First-principles data

Q: What does RPBE ΔSCF on r²SCAN+rVV10 geometries give for a surface Ru atom (bonded to O and 9 Ru, and to C of the adsorbate; 1.1 Å below the adsorbate-free surface's top heavy atom) beside intact adsorbed butanal on (0001) face of ruthenium with 25% of its hcp hollows filled by oxygen in a 2×2 superstructure (at a coverage of 0.99/nm²) (remark: its lab check passed, but had no case like this)?
A: The EB(Ru 3d5/2) (EF = 0, calibrated to one experimental line) is 279.99 eV and the Ru 3d5/2 binding energy shift relative to the substrate peak is 0.00 eV.

Q: What does PBEsol ΔSCF on r²SCAN+rVV10 geometries give for a surface Ru atom (bonded to 6 Al and 4 Ru, and to Zn of the adsorbate; level with the adsorbate-free surface's top heavy atom; one of 2 alike) beside reacted ZnEt2 (split into C2H5Zn (on Ru) and C2H5 (on Ru)) on bare, unpassivated (110) RuAl (at a coverage of 1.00/nm²) (remark: its lab check passed, but had no case like this; its calibration, in a metal, may not carry over; other products may be lower)?
A: The EB(Ru 3d5/2) (EF = 0, calibrated to one experimental line) is 278.56 eV.